Computed values

α-cristobalite SiO2(101) with 4.9 single silanols per nm², gain peak (mostly the O-H stretch of hydrogen-bonded OH bonded to Si; the lower in wavenumber of 2 such) in the infrared difference spectrum (after less before, reacting groups only, field normal to the surface, 20 cm-1 line width) of the step O-SiMe3* + Sn(NMe2)4 → O-Sn(NMe2)3* + SiMe3(NMe2) (earlier: SiMe3(NMe2) binds at O-H and loses NMe2 as HNMe2), 1.6 nm² cell | r2SCAN+rVV10 (remark: such values missed their lab check in r2SCAN+rVV10; the product may have lower forms) | ν̃_harm: 2909 cm⁻¹
amorphous In-Ga-Zn oxide (In:Ga:Zn = 1:4:1), mean spectrum of 8 random O atoms, defect-free, quenched sample 2, 1 eV broadening, energy scale calibrated to ZnO's measured peak | r2SCAN with half a core hole (remark: not checked against measurements; a learned potential made the glass) | σ_peak (O K-edge absorption, 1st of 2 peaks): 1.12 Mb | maximum cross-section σ_max of O K-edge absorption peak 2 of 2: 0.88 Mb
fluorinated rutile SnO2(110), with 4.7 terminal F and 4.7 bridging F per nm², recoil ejection of O from the surface, kick along the outward normal to the O atom, which has 3 O-Sn bonds to the surface and lies 2.02 Å below the highest atom, 1.29 nm² cell at 0 K | r2SCAN+rVV10 on r2SCAN geometries (remark: not checked against measurements) | single-point removal energy of neutral O with no geometry optimization: 7.30 eV
Na interstitial in a-Ti₃₈B₂₅N₃₇, relaxed from the largest voids, mean over sites | PBEsol on r2SCAN geometries (remark: the same calculation in r2SCAN missed its lab check; a learned potential made the glass; other atoms move most in some hops; single hops understate the barrier to diffusion) | lowest barrier for a single hop: 1.97 eV | saddle-point solution energy of the lowest-barrier hop vs. bulk Na: 2.48 eV
monoclinic zirconia, Si(Zr)–Fᵢ pair, charge -1, C1 symmetry, local vibrational mode: the 3rd highest of 4 | HSE06 at r2SCAN's lattice (remark: its lab check passed, but had no case like this) | ν_harm: 971 cm⁻¹
cleavage of the Si–O bond in Si(OH)₃-OH by aqueous HF, 4 further explicit waters, etchant at 1 mol/L, associative path | ωB97M-V/SMD//B3LYP-D4 (remark: this method missed its lab check) | ΔE_elec of the product complex vs. separated reactants: -70.9 kJ/mol
decomposition of surface-bound CH₂CH₂CO to surface-bound CHCH₂CO and hydrogen adatom on Ir(100) | r2SCAN+rVV10//rev-vdW-DF2 (remark: not checked against measurements) | ΔrE for separately adsorbed species: -0.30 eV
hydrogenated amorphous silicon (a-Si:H) containing 10% hydrogen (H₁₂Si₁₀₈ supercell), reaction Si-Si + H2S → Si-SH + H-Si of one molecule with one Si-Si bond, at one 2.45 Å bond picked for a low product, with the attacked Si bonded to 1 H and 3 Si, and the leaving Si to 4 Si at angles of 109°, 119° and 122° to the bond | r2SCAN+rVV10 (remark: this method missed its lab check on reaction energies; a learned potential made the glass; some cells of the glass have a lower form; includes a settling of the glass itself) | ΔG_rxn (25 °C, each gas at 1 bar): -1.43 eV | ΔG_rxn (400 °C, each gas at 1 bar): -0.83 eV | ΔG_rxn (900 °C, each gas at 1 bar): -0.09 eV
alpha-alumina in R3̄c, Ge(Al)–Zr(Al) pair, in its lowest form at each charge | DD-r2SCAN (remark: not checked against measurements) | Ω_rel at q = 0: 19.8 Å³ | dE_f/dε for biaxial strain in the (001) plane, tension positive, q = 0: -601 meV/% | dE_f/dε (uniaxial stress ∥ [100], tensile ε > 0, q = 0): -212 meV/%
gaseous Cu(OH)(dmap), name: (1-dimethylamino-2-propoxo)(hydroxo)copper | binary-encounter-Bethe (BEB) theory on G0W0 levels//ωB97X-D3(BJ) (remark: not checked against measurements) | Maxwellian electron-impact ionization rate coefficient at Te = 2 eV: 4.8e-16 m³/s | Maxwellian electron-impact ionization rate coefficient at Te = 3 eV: 3.8e-15 m³/s | Maxwellian electron-impact ionization rate coefficient at Te = 5 eV: 2.5e-14 m³/s | Maxwellian electron-impact ionization rate coefficient at Te = 10 eV: 1.4e-13 m³/s
3C-silicon carbide, Mo(Si) defect, 3C polytype, charge +1, spin 1/2, about D2d symmetry, nucleus: C with 3 Si at 1.89 to 1.91 Å and 1 Mo at 1.98 Å, 1.98 Å from the atom with the most spin, mean of 4 alike | HSE06 | A_iso(¹³C): -14.5 MHz | anisotropic ¹³C HFC A_aniso (A∥ = A_iso + 2A_aniso): 1.85 MHz | spin-up minus spin-down electron count in the atom's Voronoi cell: 0.014 electrons | spin-up minus spin-down s occupation in the atom's PAW sphere: -0.002 electrons | atomic p spin population ρp (PAW sphere): -0.009 electrons
(110) In₀.₅Ga₀.₅As capped with Al₂O₃, As atom (bonded to 2 Ga at 2.44 to 2.47 Å and 1 In at 2.63 Å; 1.6 Å from the defect's centre; 0.6 Å into the In0.5Ga0.5As from the interface) at an As dangling bond (backed by two Ga and one In) with added F (charge -2; 1.7 Å into the In0.5Ga0.5As from the interface) in a stack | r2SCAN ΔSCF on HSE06 geometries (remark: atoms' shifts narrowly missed their lab check; one small model of the interface; the alloy is an ordered stand-in; the passivant doesn't stay bonded at the defect; the defect has rebonded away from its first site) | change in the same atom's As 3d binding energy on introducing the defect: -1.46 eV
CH3CHO adsorbed on Al-terminated NiAl(100) | detailed balance with unit sticking on optB88-vdW//rev-vdW-DF2 (remark: the same calculation in rev-vdW-DF2 missed its lab check on binding energies) | log10(k_des/s⁻¹) at 200 °C: -8.8 | log10(k_des/s⁻¹) at 300 °C: -4.1 | log10(k_des/s⁻¹) at 400 °C: -0.9
clean TiN(100) surface, C atom (in C11H10Co2O5; bonded to 2 C and 2 Co) of the adsorbed product of the step CCTBA → CO* + C11H10Co2O5* (CCTBA dissociates at its Co-C bond), coverage 0.86 per nm² | r2SCAN ΔSCF on r2SCAN+rVV10 geometries (remark: not checked against measurements; the product may have lower forms; a charge-transfer final state, so the main line may lie higher) | core-level C 1s binding-energy shift (relative to C bonded to 2 C and 2 Co in gaseous CCTBA, after adding the adsorbate-free surface's work function): -3.21 eV | final-state (screening) part of the C 1s shift (relative to C bonded to 2 C and 2 Co in gaseous CCTBA, after adding the adsorbate-free surface's work function): -1.57 eV
oxygen vacancy near the interface between HfO₂ and Ga-terminated GaAs(001), 0.4 Å into the amorphous HfO2 from interface 2, the lower cation-terminated (001) face of GaAs against HfO2, at a site bonded to 2 Ga + 1 Hf | r2SCAN (remark: one site in one model; a metastable level in HSE06; a lower structure may be missing; the same calculation in HSE06 missed its lab check) | Et − Ev (+2/+1), GaAs: 0.08 eV
W(110) (clean surface), Cl atom (in Cl2Ti; bonded to Ti, and to W of the surface; one of 2 alike) of the adsorbed product of the step TiCl3* → TiCl2* + Cl* (earlier: TiCl4 dissociates at its bond to Cl), coverage 0.88 per nm² | r2SCAN on r2SCAN+rVV10 geometries (remark: the product may have lower forms) | net Bader charge of the chlorine atom in the ground state: -0.67 e | net Bader charge of the core-ionized chlorine atom, core-hole charge included: -0.07 e | Bader electrons gained by the adsorbate upon core-hole creation (overestimates the charge transfer): 0.65
Zr-doped Al(111) with 0.25 ML Zr substituted in the surface layer | r2SCAN+rVV10 (remark: the added element's arrangement is assumed) | workfunction: 4.25 eV
amorphous SiOCN (hydrogen content 11 at.%, cell composition Si₄₀O₄₀N₁₈C₁₀H₁₄), reaction Si-C + H2S → Si-SH + H-C of one molecule with one Si-C bond, at one 1.86 Å bond picked as typical, with the attacked Si bonded to 2 O, 1 N and 1 C, and the leaving C to 2 H and 2 Si at angles of 109°, 110° and 112° to the bond | r2SCAN on r2SCAN+rVV10 geometries (remark: not checked against measurements; the glass is a bond-switching model) | pre-reactive complex energy relative to the separated reactants (free molecule and empty glass): -0.32 eV
amorphous indium gallium zinc oxide with an atomic ratio of In:Ga:Zn = 2:1:3, Zn atom (bonded to 4 O at 1.90 to 2.02 Å) (the lower in coupling of 2 such), defect-free, quenched sample 3 | HSE06 on r2SCAN geometries (remark: such values missed their lab check; a learned potential made the glass) | nuclear quadrupole coupling constant C_Q of ⁶⁷Zn: -20.3 MHz
Mo(110)/w-Al₀.₆₇Sc₀.₃₃N(0001)/Mo(110) capacitor in short circuit, 8 cation planes thick, ordered alloy with zigzag chains of the rarer cation, bcc Mo strained to fit the film, single domain, with 1/3 F added for each outermost cation at its top interface, polarized toward the top interface | RPBE on r2SCAN+rVV10 geometries (remark: not checked against measurements) | out-of-plane electric field Ez inside the film (negative if antiparallel to P): 2.0 MV/cm
O vacancy in the vicinity of the a-SiO₂/a-La₂O₃ interface, 6.1 Å into the amorphous La2O3 from interface 1, at a site bonded to 4 La | HSE06 (remark: one site in one model; this method missed its lab check) | isotropic La-139 hyperfine coupling constant of the atom with the largest spin density, charge state +1: 368.2 MHz
near-interface Al_In plus F in an a-HfO₂/a-In₂O₃ stack, 6.7 Å into the amorphous In2O3 from interface 1 | r2SCAN (remark: one site in one model; shallow levels aren't counted; includes a wider rearrangement of the stack; a charge that is stable in HSE06 wasn't tried in r2SCAN) | stable charge state at the VBM of amorphous In₂O₃: 1 e | q at EF = E_CBM of amorphous In₂O₃: -1 e
free-standing (010) slab of polar orthorhombic (Pca21) ZrO₂ with 6 cation layers, polar axis c, 2×1 cell, bare, doped with 1 La for Zr and 1 interstitial H per 54 Å² cell, dopants in the outermost cation layer | r2SCAN+rVV10 (remark: not checked against measurements; the k-mesh can miss a band edge) | vacuum level on the side nearer the dopants minus the valence band edge energy: 6.32 eV | E_vac − E_VBM at the far surface: 8.00 eV | EA (surface nearest the dopants): 2.31 eV | electron affinity (E_vac − EC), far face: 3.99 eV | calculated E_gap (counting any surface states): 4.01 eV
P63mc ZnO containing 2.6×10²¹ cm⁻³ of Mn_Zn substitutional defects (6.25% of Zn sites), periodic array of neutral dopants, at the undoped r2SCAN lattice, no spin-orbit coupling | r2SCAN (remark: not checked against measurements; the valence band edge is ill-defined) | calculated mean energy of the lowest majority-spin Mn d gap level relative to the VBM: 0.070 eV | calculated bottom of the lowest majority-spin Mn d level in the gap (above the valence band edge): 0.00 eV | calculated upper edge of the lowest majority-spin Mn d impurity band in the gap above the valence band edge: 0.18 eV | lowest majority-spin Mn-d gap level occupancy: 100 % | share on Mn of the lowest majority-spin Mn d level in the gap: 69 %
bridged organosilica glass (SiCOH) with 25% CH₂ and 75% O bridges (simulated as Si₃₂C₁₆O₄₈H₃₂), reaction Si-C + HBr → Si-Br + H-C of one molecule with one Si-C bond, at one 1.85 Å bond picked as typical, with the attacked Si bonded to 2 O and 2 C, and the leaving C to 2 H and 2 Si at angles of 110°, 110° and 111° to the bond | PBE0-D3(BJ) on r2SCAN+rVV10 geometries (remark: the glass is a bond-switching model) | calculated Γ-point band gap of the cell before the molecule is introduced: 7.17 eV | calculated cell bandgap at the Γ point with the molecule adjacent, prior to reaction: 7.24 eV | calculated transition-state band gap at Γ: 5.07 eV | calculated supercell band gap at Γ in the product state: 7.20 eV
Al₃Os₂ in I4/mmm, free-standing wire, 0.44 nm across and running along [110],, 5 atoms per repeat, as Al3Os2 | RPBE on rescaled r2SCAN geometries (remark: partly reconstructed from the ideal cut) | density of states at the Fermi level: 0.401 states/(eV atom)
AlAs (aluminum arsenide), O(As)–Si(Al) pair, charge 0, C3v symmetry, local vibrational mode: the 7th highest of 8, shared by the defect's O and Si, in a phonon gap | r2SCAN | highest single-atom kinetic energy fraction of the mode among 3 Al neighbors at 1.90 Å from the defect O atom: 0.03 | mode kinetic energy fraction on Al at 1.90 Å from the defect O atom (2nd highest value among 3 such neighbors): 0.03 | fractional contribution to the mode's kinetic energy from the 3rd largest contributor of 3 aluminum atoms 1.90 Å from the defect's oxygen: 0.02 | angle of the mode eigenvector to a ⟨111⟩ axis at the defect's silicon atom: 0 degrees
an O vacancy in amorphous In-Ga oxide (In:Ga = 1:5), mean over sites | HSE06 (remark: a learned potential made the glass; not checked against measurements) | Ea,min (single vacancy hop, q = +2): 0.78 eV
Ge at the Σ13 (510)[001] symmetric tilt grain boundary in bcc Mo, substituting for Mo 2.2 Å from the boundary plane, one solute atom per 0.76 nm² | r2SCAN (remark: this method missed its lab check) | segregation energy relative to a substitutional site in bulk Mo (negative = favorable segregation): -0.56 eV
sublimation Ce2(OtBu)8(s) → Ce2(OtBu)8(g), molecular crystal, space group P21/c, 2 formula units per primitive cell | rev-vdW-DF2 (remark: this method missed its lab check on differences between like compounds; probably too high, as the crystal has no thermal expansion or disorder; a very soft mode may overstate the entropy and pressure) | solid-to-vapor entropy change at 1 bar and 298 K: 291 J/(mol K)
the aqueous cleavage of the Nb-N bond of NbO(OH)2-NHNbO(OH)2 (a cluster model of the oxidised surface of a nitride of Nb) by HF2⁻, 3 further explicit waters, etchant at 1 mol/L, a path on which the metal first binds the new group | r2SCAN-D4/SMD//B3LYP-D4 (remark: this method missed its lab check; includes the metal's uptake of water; the metal may hold too few waters; forms with a further bridge, which can be much lower, were left out) | reactant-complex free energy at 25 °C, referenced to the free reactants: -81.8 kJ/mol | ΔG_TS1 relative to the sum of the isolated reactants (Nb–F bond making, T = 25 °C): -63.4 kJ/mol | Gibbs free energy of the second intermediate (bond intact, new non-water ligand on the metal) relative to the separated reactants at 25 °C: -132.3 kJ/mol | Gibbs free energy of the product complex relative to the separated reactants at 25 °C: -185.2 kJ/mol
first activated complex formed when an aqueous NH₂O⁻ ion breaks the germanium–silicon bond of the SiGe model compound Ge(SiH₃)₂(OH)-SiH₃, 3 further explicit waters, etchant at 1 mol/L, associative path; at this point: Ge-O forms and H transfer | ωB97M-V/SMD//B3LYP-D4 | Ge-Si WBO (bond to leaving group): 0.97 | charge of the central Ge in Knizia's intrinsic atomic orbital scheme: 0.33 e | leaving Si atom charge (IAO): 0.45 e | Wiberg bond order (WBO) of the forming germanium–oxygen bond: 0.10